With r2SCAN+rVV10, we obtain for CH4 adsorbed on bare monoclinic ZrO2(001) (coverage 0.93 per nm², intact) (remark: the surface is metastable, as it has a lower form) a shortest adsorbate–surface H–Zr distance of 2.63 angstrom and a largest Δd(C-H) on adsorption of 0.008 angstrom.